DFT results

## Cd2SnO4 (Pbam), Pb substituting for Sn, 1 in 4
HSE06 hybrid DFT results
substitutional energy: 2.77 eV

## CaNi$_{5}$Al$_{7}$ (C2), Ga$_{\mathrm{Al}}$ defect (next to 6 Al and 4 Ni), 1 of 14 replaced
DFT (PBEsol) results
substitutional energy: 0.07 eV

## Zr4CuAs (P4/mcc), Pd substituting for Cu, 1 in 4
DFT (PBEsol) results
substitutional energy: -1.04 eV

## VMo$_{2}$TaS$_{8}$ (Pmm2), Cr$_{\mathrm{Mo}}$ defect (site 2 of 2), 1 of 4 replaced
r²SCAN+D3(BJ) results
substitutional energy: 0.76 eV

## Ba$_{2}$AuS$_{3}$ (C2/m), As$_{\mathrm{Au}}$ defect, 1 of 5 replaced
SevenNet-0 (machine-learned potential) results
remark: doubtful
substitutional energy: 0.20 eV

## GeSiC (I-4m2), Ga substituting for Si, 1 in 10
r2SCAN meta-GGA results
substitutional energy: -0.45 eV

## MgRh$_{2}$PdB (P2/m), Au$_{\mathrm{Pd}}$ defect, 1 of 6 replaced
HSE06 hybrid DFT results
remark: doubtful: it includes the strain energy of another functional's geometry
substitutional energy: 0.46 eV

## Cd$_{2}$Zn$_{5}$Te$_{7}$ (P1), Cu$_{\mathrm{Zn}}$ defect (site 2 of 5), 1 of 10 replaced
DFT-LDA results
remark: doubtful: it includes the strain energy of another functional's geometry
substitutional energy: 1.07 eV

## Sr$_{2}$PdZnAl$_{6}$ (R-3), Pb$_{\mathrm{Al}}$ defect, 1 of 24 replaced
OFR2 results
remark: doubtful: it includes the strain energy of another functional's geometry
substitutional energy: 0.88 eV

## Al$_{4}$C$_{2}$SSe (I-4), Cl$_{\mathrm{Se}}$ defect, 1 of 8 replaced
HSE06 hybrid DFT results
substitutional energy: 1.10 eV

## MgGaAlSe$_{2}$Te$_{2}$ (P1), Bi$_{\mathrm{Se}}$ defect (site 1 of 2), 1 of 10 replaced
vdW-DF2 results
remark: doubtful: it includes the strain energy of another functional's geometry
substitutional energy: 2.31 eV

## VNi (Pnma), Au$_{\mathrm{Ni}}$ defect (11-fold site), 1 of 16 replaced
MACE-MPA-0 (machine-learned potential) results
substitutional energy: 0.90 eV